Within rev-vdW-DF2//r²SCAN+rVV10, the ligand transfer F* + SiCl2(CH3)2 → Cl* + SiFCl(CH3)2, which hands Cl to a top Si atom (originally bonded to 3 O and 1 F) on amorphous SiO2 surface with an F coverage of 4.1 nm⁻² (surface unit cell of 1.45 nm²) (remark: r2SCAN+rVV10 missed its lab check on barriers; one patch of a glass that a learned potential made) is found to have an intrinsic activation energy (relative to the adsorbed reactant) of 1.80 eV, an ETS relative to the separated reactants of 1.33 eV, an ETS − E_products(ads) of 1.40 eV and an effective activation energy Ea,eff (largest uphill climb from any state to a later one, desorption included) of 1.80 eV.

the formation of PtHCl3(CO)2 from PtCl2(CO)2 and HCl by gas-phase oxidative addition was studied in ωB97X-D3(BJ), where its singlet TS entropy relative to isolated reactants (T = 298 K, p = 1 bar) equals -132.2 J/(mol K) and its ZPE contribution to ΔH‡ relative to the separated reactants on the singlet surface equals -1.3 kJ/mol.

Within r²SCAN-D4//ωB97X-D3(BJ), gaseous SnCl3(NEtMe) (name: trichloro(ethylmethylamido)tin) (remark: not checked against measurements; the ion is at best metastable) is found to have an adiabatic IE of 7.96 eV.

Within harmonic transition-state theory on optB88-vdW//rev-vdW-DF2, the dissociation of adsorbed CH2CHC into adsorbed CHCHC and H on the Co/Si-terminated CoSi(100) surface (remark: the same calculation in rev-vdW-DF2 missed its lab check on barriers; the saddle is mainly another motion than the bond's breaking) is found to have a log₁₀ of the forward rate constant kf (s⁻¹) at 200 °C of 4.9, a log₁₀ of the forward rate constant kf (s⁻¹) at 300 °C of 6.4, a log₁₀ of the forward rate constant kf (s⁻¹) at 400 °C of 7.4 and a log10 of the reverse rate constant in s⁻¹ at 300 °C, per site at unit coverages of 8.6.

the Pd adatom defect in free-standing monolayer MoSe2 (2H phase) was studied in dielectric-dependent range-separated hybrid r²SCAN (remark: a charge is only barely stable), where its charge state with the lowest formation energy at midgap EF equals 0.00 e, its maximum stable defect charge q_max equals 1 e and its lowest stable charge state equals 0.00 e.

the solution-phase oxidation by HO2⁻ of the Ge–Si linkage in GeH2(OH)–SiH3 (a cluster mimicking SiGe, with water as solvent) (3 additional explicit water molecules, 1 M etchant, stepwise oxidation) was studied in ωB97M-V/SMD//B3LYP-D4 (remark: this method missed its lab check; ωB97M-V's barriers for Ge and SiGe are far above those from measured etch rates), where its effective activation Gibbs energy at 25 °C (maximum rise above the lowest preceding minimum, reactants included) equals 33.6 kJ/mol, its log10 of the Eyring rate constant per bond (s⁻¹) at 25 °C and 1 M etchant equals 6.9 and its log10 of the bimolecular Eyring rate constant per bond (L mol⁻¹ s⁻¹, 25 °C, dilute limit) equals 6.9.

Hf0.5Zr0.5O2:Ti (Pca2₁, Ti on 6.25% of cation sites) ((001) epitaxial film, +2% biaxial strain, alloy modeled by one Hf15Zr15Ti2O64 SQS) was studied in r²SCAN+rVV10, where its effective coordination number (ECN) of O equals 3.2 and its mean bond length at O sites equals 2.130 Å.

the gas-phase reaction Ga(NEtMe)3 → Ga(NEtMe)2 + NEtMe was studied in r²SCAN-D4//PBE0-D3(BJ) (remark: not checked against measurements), where its bond-breaking enthalpy at 298 K equals 271.3 kJ/mol.